Calculated properties

1. Li2NiRh5B2 (space group P4/mbm, tetragonal): DFT (r2SCAN) modulus of rigidity 72 GPa, Young's modulus E 191 GPa
2. kesterite-type copper zinc silicon sulfide: DFT (r2SCAN) heat of formation -0.68 eV atom⁻¹
3. InVTe3 (space group Pnma): r²SCAN+rVV10 volumetric mass density 6.17 g/cc, energy above the convex hull of competing phases 40 meV atom⁻¹, cohesive energy 3.49 eV atom⁻¹
4. FeRu (space group P-6m2), double counting: fixed, bands: r2scan, kelvin: 600: r²SCAN+DMFT at 600 K with a fixed double counting magnetic-ion PDOS normalized to the total DOS at the poorer DMFT gap edge (0 when the gap is absent or determined by a wide band) 0.00 %
5. Zn2ZrS4 (space group Pm, monoclinic): r²SCAN+rVV10 heat of formation -1.30 eV atom⁻¹
6. Hf(CO3)2 (space group I-42d): r²SCAN+rVV10 net magnetization 0.00 μB per atom
7. GdHf4Fe5 (space group P4/mmm, tetragonal): DFT (r2SCAN) heat of formation -0.01 eV atom⁻¹
8. Sc4FePd3Sb4 (space group P-43m, cubic): r²SCAN+rVV10 net magnetization 0.14 μB per atom
9. MgGa2TiO6 (space group Pna21, orthorhombic): DFT (r2SCAN) volumetric mass density 4.93 g/cc, cohesive energy 5.57 eV atom⁻¹
10. Mn4Ga5Al4Si2 (space group P-1, triclinic), double counting: fixed, bands: pbesol, kelvin: 600: PBEsol+DMFT at 600 K with a fixed double counting, paramagnetic energy gap from paramagnetic DMFT 0.0 eV, m*/m_band (DMFT) 2.37, linear specific-heat coefficient γ (DMFT, per f.u.) 62.3 mJ/(mol K²), DMFT long-time local moment along one axis in the paramagnetic state, maximum over sites 1.30 μ_B, largest equal-time local moment along one axis in DMFT 2.28 μ_B
11. Mg3Ru2In5 (space group I4132, cubic): DFT (r2SCAN) volumetric mass density 5.98 g/cc, energy above the convex hull of competing phases 34 meV atom⁻¹, cohesive energy 3.13 eV atom⁻¹, electronic DOS g(EF) 0.56 per eV per atom
12. Cd3AsI3 (space group R3m, rhombohedral): hybrid DFT (HSE06) computed VBM–CBM gap 2.16 eV
13. Ti2W8Mn5 (space group P42/mnm, tetragonal): DFT (r2SCAN) volumetric mass density 13.80 g/cc, energy above the convex hull of competing phases 92 meV atom⁻¹, cohesive energy 5.92 eV atom⁻¹, electronic DOS g(EF) 0.74 per eV per atom
14. CoWBO6 (space group P4/nnc, tetragonal): r²SCAN+U cell volume per atom 12.5 Å^3/atom
15. SrSn2 (space group R-3m, rhombohedral): HSE06 with spin-orbit coupling HSE06 separation of the Weyl nodes closest to the Fermi level 0.00 Å⁻¹, log10 of the conduction electron concentration in cm⁻³ at 300 K (HSE06) 20.0
16. MoNi2ZnP3 (space group Pm): r²SCAN+rVV10 volumetric mass density 6.42 g/cc, energy above the convex hull of competing phases 123 meV atom⁻¹, cohesive energy 4.43 eV atom⁻¹, electronic DOS g(EF) 0.28 per eV per atom
17. Ti2Ni2In (space group P4/mbm), double counting: fixed, bands: pbesol, kelvin: 600: PBEsol+DMFT at 600 K with a fixed double counting, paramagnetic energy gap from paramagnetic DMFT 0.0 eV, m*/m_band (DMFT) 1.20, linear specific-heat coefficient γ (DMFT, per f.u.) 8.6 mJ/(mol K²), DMFT long-time local moment along one axis in the paramagnetic state, maximum over sites 0.11 μ_B, largest equal-time local moment along one axis in DMFT 1.63 μ_B
18. Fe3O4 (ferroferric oxide) (space group P21/m, monoclinic): r²SCAN+U computed VBM–CBM gap 0.76 eV
19. V2OCl4 (space group P2): r²SCAN+U+rVV10 heat of formation -1.68 eV atom⁻¹
20. C20H18O2N4 (space group P-1, triclinic): HSE06+D3 computed Eg (direct) 1.33 eV, volumetric mass density 1.33 g/cc, energy above the convex hull of competing phases 389 meV atom⁻¹
21. Mg3IrO6 (space group Ia-3): DFT (r2SCAN) computed Eg (direct) 0.85 eV
22. Tl2Sb2TeSeS2 (space group P-1): vdW-DF-cx heat of formation -0.27 eV atom⁻¹
23. GeSe3S (space group Pbcm, orthorhombic): r²SCAN+rVV10 heat of formation -0.16 eV atom⁻¹
24. Y3ScO6 (space group R-3, rhombohedral): DFT (r2SCAN) computed VBM–CBM gap 5.20 eV
25. TiNb3PS5 (space group P21, monoclinic): DFT (r2SCAN) cell volume per atom 18.0 Å^3/atom
26. Ba3MoO5 (space group I4/mcm): DFT (r2SCAN) site magnetic moment (max.) 0.82 μ_B, spontaneous magnetization 0.00 T, E(lowest non-FM order) − E(FM) -3 meV per magnetic atom
27. CdGeN2 (space group I-42d): r²SCAN+rVV10 heat of formation -0.16 eV atom⁻¹
28. CrSi2 (chromium disilicide) (space group Fddd, orthorhombic): DFT (r2SCAN) volumetric mass density 5.18 g/cc, energy above the convex hull of competing phases 63 meV atom⁻¹, cohesive energy 4.48 eV atom⁻¹ [measured: CrSi2 (hexagonal, P6222): density = 5 g/cm³ (theoretical density)]
29. NiSe4 (space group R-3, rhombohedral): r²SCAN+rVV10 computed VBM–CBM gap 0.00 eV
30. YNi2F7 (space group P212121, orthorhombic): r²SCAN+U cell volume per atom 11.4 Å^3/atom
31. Cd2BeTe3 (space group Cmc21, orthorhombic): hybrid DFT (HSE06) heat of formation -0.54 eV atom⁻¹
32. Ca6Ti5VN12(013) slab (space group Pmm2, orthorhombic): DFT (r2SCAN) surface energy σ 1.34 J/m^2